Calculated properties

aqueous conversion of [Cu(C3H5O3)(H2O)2] (distorted T-shaped, singlet, ligand bound by 1 carboxyl O, protonated at alcohol O) to [Cu(C3H5O3)(H2O)] (linear, singlet, ligand bound by 1 carboxyl O, protonated at alcohol O), balanced by liquid water; ligand, in any protonation state: L-lactate; LC-ωPBE-D3(BJ)/SMD//B3LYP-D4 with no outer waters (remark: not checked against measurements); Gibbs energy change under standard-state conditions at 25 °C -8.2 kJ mol⁻¹
aqueous conversion of [Ti(C10H14N2O8)(H2O)2]²⁺ (dodecahedral, singlet, ligand bound by 2 amine N and 4 carboxyl O, protonated at carboxyl O ×2) to [TiO(C10H16N2O8)]²⁺ (capped trigonal prismatic, singlet, ligand bound by 2 amine N and 4 carboxyl O, protonated at carboxyl O ×4), balanced by liquid water; ligand, in any protonation state: ethylenediaminetetraacetate; LC-ωPBE-D3(BJ)/SMD//B3LYP-D4 with no outer waters (remark: not checked against measurements); Gibbs energy change under standard-state conditions at 25 °C -8.7 kJ mol⁻¹
aqueous conversion of [Co(C2H2N3)(C2H3N3)(H2O)4]⁺ (octahedral, quartet, ligand bound by 2 ring N, protonated at ring N) to [Co(C2H2N3)(C2H3N3)(H2O)3]⁺ (trigonal bipyramidal, quartet, ligand bound by 2 ring N, protonated at ring N), balanced by liquid water; ligand, in any protonation state: 1,2,4-triazole; r2SCAN-D4/SMD//B3LYP-D4 with no outer waters (remark: not checked against measurements); Gibbs energy change under standard-state conditions at 25 °C 10.6 kJ mol⁻¹
aqueous conversion of [CeCl2(OH)(H2O)4]⁺ (pentagonal bipyramidal, singlet) to [CeCl2(OH)(H2O)5]⁺ (dodecahedral, singlet), water in the balanced reaction taken as liquid; r2SCAN-D4/SMD//B3LYP-D4 with no outer waters (remark: not checked against measurements); Gibbs energy change under standard-state conditions at 25 °C 5.3 kJ mol⁻¹
aqueous conversion of [Ba(NO3)(H2O)8]⁺ (capped square antiprismatic, singlet, ligand bound by 1 O) to [Ba(NO3)(H2O)7]⁺ (capped square antiprismatic, singlet, ligand bound by 2 O), balanced by liquid water; ligand, in any protonation state: nitrate; PBE0-D3(BJ)/SMD//B3LYP-D4 with no outer waters (remark: not checked against measurements); Gibbs energy change under standard-state conditions at 25 °C -13.5 kJ mol⁻¹
aqueous conversion of [Y(C6H6O7)(H2O)5]⁺ (square antiprismatic, singlet, ligand bound by 1 alcohol OH and 2 carboxyl O, protonated at carboxyl O and coordinated alcohol O) to [Y(C6H6O7)(H2O)6]⁺ (square antiprismatic, singlet, ligand bound by 2 carboxyl O, protonated at alcohol O and carboxyl O), balanced by liquid water; ligand, in any protonation state: citrate; r2SCAN-D4/SMD//B3LYP-D4 with no outer waters (remark: not checked against measurements); Gibbs energy change under standard-state conditions at 25 °C 4.6 kJ mol⁻¹
aqueous conversion of [Te(H3SiO4)(OH)3(H2O)] (square pyramidal, singlet, ligand bound by 1 O, protonated at O ×3) to [TeO(H3SiO4)(OH)(H2O)2] (square pyramidal, singlet, ligand bound by 1 O, protonated at O ×3), balanced by liquid water; ligand, in any protonation state: silicate; ωB97M-V/SMD//B3LYP-D4 with 12 explicit outer waters and a learned potential's vibrations (remark: not checked against measurements; unsure by about 10 kJ/mol); Gibbs energy change under standard-state conditions at 25 °C 1.0 kJ mol⁻¹
aqueous conversion of [Ge(C3H2O4)2(OH)(H2O)]⁻ (octahedral, singlet, ligand bound by 4 carboxyl O) to [Ge(C3H2O4)(C3H3O4)(OH)2]⁻ (trigonal bipyramidal, singlet, ligand bound by 3 carboxyl O, protonated at carboxyl O), balanced by liquid water; ligand, in any protonation state: malonate; ωB97M-V/SMD//B3LYP-D4 with 12 explicit outer waters and a learned potential's vibrations (remark: not checked against measurements; unsure by about 10 kJ/mol); Gibbs energy change under standard-state conditions at 25 °C 37.0 kJ mol⁻¹
aqueous conversion of [Sn(C2H9N2)(OH)(H2O)2]²⁺ (seesaw, singlet, ligand bound by 1 amine N, protonated at amine N) to [Sn(C2H8N2)(H2O)2]²⁺ (seesaw, singlet, ligand bound by 2 amine N), balanced by liquid water; ligand, in any protonation state: ethylenediamine; ωB97M-V/SMD//B3LYP-D4 with 12 explicit outer waters and a learned potential's vibrations (remark: not checked against measurements; unsure by about 10 kJ/mol); Gibbs energy change under standard-state conditions at 25 °C 14.0 kJ mol⁻¹
aqueous conversion of [Co(C6H15NO3)(H2O)2]²⁺ (octahedral, quartet, ligand bound by 3 alcohol OH and 1 amine N, protonated at coordinated alcohol O ×3) to [Co(C6H15NO3)(H2O)3]²⁺ (octahedral, quartet, ligand bound by 2 alcohol OH and 1 amine N, protonated at alcohol O and coordinated alcohol O ×2), balanced by liquid water; ligand, in any protonation state: triethanolamine; ωB97M-V/SMD//B3LYP-D4 with 12 explicit outer waters and a learned potential's vibrations (remark: not checked against measurements; unsure by about 10 kJ/mol); Gibbs energy change under standard-state conditions at 25 °C 7.0 kJ mol⁻¹
aqueous conversion of [Bi(C6H6O7)(H2O)5]⁺ (distorted dodecahedral, singlet, ligand bound by 1 alcohol OH and 2 carboxyl O, protonated at carboxyl O and coordinated alcohol O) to [Bi(C6H6O7)(H2O)4]⁺ (pentagonal bipyramidal, singlet, ligand bound by 1 alcohol OH and 2 carboxyl O, protonated at carboxyl O and coordinated alcohol O), balanced by liquid water; ligand, in any protonation state: citrate; PBE0-D3(BJ)/SMD//B3LYP-D4 with no outer waters (remark: not checked against measurements); Gibbs energy change under standard-state conditions at 25 °C -1.7 kJ mol⁻¹
aqueous conversion of [Co(C2H4NO2)3]⁻ (octahedral, quartet, ligand bound by 3 amine N and 3 carboxyl O) to [Co(C2H4NO2)3(H2O)]⁻ (octahedral, quartet, ligand bound by 3 amine N and 2 carboxyl O), balanced by liquid water; ligand, in any protonation state: glycinate; r2SCAN-D4/SMD//B3LYP-D4 with no outer waters (remark: not checked against measurements); Gibbs energy change under standard-state conditions at 25 °C 24.7 kJ mol⁻¹
the aqueous conversion of [Cd(C2O4)2(H2O)2]²⁻ (distorted octahedral, singlet, ligand bound by 4 carboxyl O) to [Cd(C2O4)2(H2O)3]²⁻ (octahedral, singlet, ligand bound by 3 carboxyl O), balanced by liquid water; ligand, in any protonation state: oxalate; PBE0-D3(BJ)/SMD//B3LYP-D4 with no outer waters (remark: not checked against measurements); Gibbs energy change under standard-state conditions at 25 °C 23.9 kJ mol⁻¹
aqueous conversion of [CeF3(OH)(H2O)3] (pentagonal bipyramidal, singlet) to [CeF3(OH)(H2O)2] (octahedral, singlet), water in the balanced reaction taken as liquid; ωB97M-V/SMD//B3LYP-D4 with no outer waters (remark: not checked against measurements); Gibbs energy change under standard-state conditions at 25 °C -3.8 kJ mol⁻¹
aqueous conversion of [Ta(C2O4)3(H2O)2]⁻ (dodecahedral, singlet, ligand bound by 6 carboxyl O) to [Ta(C2HO4)(C2O4)2(OH)]⁻ (pentagonal bipyramidal, singlet, ligand bound by 6 carboxyl O, protonated at carboxyl O), balanced by liquid water; ligand, in any protonation state: oxalate; ωB97M-V/SMD//B3LYP-D4 with no outer waters (remark: not checked against measurements); Gibbs energy change under standard-state conditions at 25 °C -8.5 kJ mol⁻¹
the aqueous conversion of [WF(OH)3(H2O)2] (distorted octahedral, triplet) to [WF(OH)3(H2O)] (trigonal bipyramidal, triplet), balanced by liquid water; PBE0-D3(BJ)/SMD//B3LYP-D4 with no outer waters (remark: not checked against measurements); Gibbs energy change under standard-state conditions at 25 °C -4.2 kJ mol⁻¹
aqueous conversion of [Pb(C2H5O7P2)(H2O)3]⁻ (roughly square pyramidal, singlet, ligand bound by 2 phosphoryl O, protonated at alcohol O and phosphoryl O) to [Pb(C2H5O7P2)]⁻ (trigonal pyramidal, singlet, ligand bound by 3 phosphoryl O, protonated at alcohol O and phosphoryl O), balanced by liquid water; ligand, in any protonation state: 1-hydroxyethane-1,1-diphosphonate; LC-ωPBE-D3(BJ)/SMD//B3LYP-D4 with no outer waters (remark: not checked against measurements); Gibbs energy change under standard-state conditions at 25 °C -32.4 kJ mol⁻¹
aqueous conversion of [Co(C2H4NO2)(OH)(H2O)3]⁺ (octahedral, singlet, ligand bound by 1 amine N and 1 carboxyl O) to [Co(C2H4NO2)(OH)(H2O)3]⁺ (octahedral, quintet, ligand bound by 1 amine N and 1 carboxyl O), ligand, in any protonation state: glycinate; ωB97M-V/SMD//B3LYP-D4 with no outer waters (remark: not checked against measurements); Gibbs energy change under standard-state conditions at 25 °C 37.8 kJ mol⁻¹
aqueous conversion of [Zn(H2PO4)3(H2O)3]⁻ (octahedral, singlet, ligand bound by 2 phosphoryl O and 1 phosphoryl OH, protonated at coordinated phosphoryl O and phosphoryl O ×5) to [Zn(H2PO4)3(H2O)2]⁻ (trigonal bipyramidal, singlet, ligand bound by 3 phosphoryl O, protonated at phosphoryl O ×6), balanced by liquid water; ligand, in any protonation state: phosphate; PBE0-D3(BJ)/SMD//B3LYP-D4 with no outer waters (remark: not checked against measurements); Gibbs energy change under standard-state conditions at 25 °C 1.5 kJ mol⁻¹
aqueous conversion of [Co(C4H5O6)(H2O)4]²⁺ (octahedral, singlet, ligand bound by 1 alcohol OH and 1 carboxyl O, protonated at alcohol O, carboxyl O and coordinated alcohol O) to [Co(C4H5O6)(H2O)5]²⁺ (octahedral, quintet, ligand bound by 1 carboxyl O, protonated at alcohol O and carboxyl O ×2), balanced by liquid water; ligand, in any protonation state: L-tartrate; LC-ωPBE-D3(BJ)/SMD//B3LYP-D4 with no outer waters (remark: not checked against measurements); Gibbs energy change under standard-state conditions at 25 °C 35.8 kJ mol⁻¹
aqueous conversion of [Sn(NH2OH)(OH)(H2O)2]⁺ (seesaw, singlet, ligand bound by 1 O on N, protonated at amine N) to [Sn(NH2OH)(OH)(H2O)2]⁺ (seesaw, singlet, ligand bound by 1 amine N, protonated at O on N), ligand, in any protonation state: hydroxylamine; ωB97M-V/SMD//B3LYP-D4 with 12 explicit outer waters and a learned potential's vibrations (remark: not checked against measurements; unsure by about 10 kJ/mol); Gibbs energy change under standard-state conditions at 25 °C 8.0 kJ mol⁻¹
the aqueous conversion of [Ce(C4H5O6)(H2O)6]³⁺ (dodecahedral, singlet, ligand bound by 1 alcohol O and 1 carboxyl O, protonated at alcohol O and carboxyl O ×2) to [Ce(C4H5O6)(H2O)7]³⁺ (tricapped trigonal prismatic, singlet, ligand bound by 1 alcohol O and 1 carboxyl O, protonated at alcohol O and carboxyl O ×2), balanced by liquid water; ligand, in any protonation state: L-tartrate; LC-ωPBE-D3(BJ)/SMD//B3LYP-D4 with no outer waters (remark: not checked against measurements); Gibbs energy change under standard-state conditions at 25 °C 7.7 kJ mol⁻¹
aqueous conversion of [Ce(H2PO4)3(H2O)6] (tricapped trigonal prismatic, doublet, ligand bound by 3 phosphoryl O, protonated at phosphoryl O ×6) to [Ce(H2PO4)3(H2O)4] (pentagonal bipyramidal, doublet, ligand bound by 3 phosphoryl O, protonated at phosphoryl O ×6), balanced by liquid water; ligand, in any protonation state: phosphate; ωB97M-V/SMD//B3LYP-D4 with no outer waters (remark: not checked against measurements); Gibbs energy change under standard-state conditions at 25 °C 13.9 kJ mol⁻¹
aqueous conversion of [VF(OH)2(H2O)3] (octahedral, triplet) to [VF(OH)2(H2O)2] (trigonal bipyramidal, triplet), water in the balanced reaction taken as liquid; LC-ωPBE-D3(BJ)/SMD//B3LYP-D4 with no outer waters (remark: not checked against measurements); Gibbs energy change under standard-state conditions at 25 °C -10.7 kJ mol⁻¹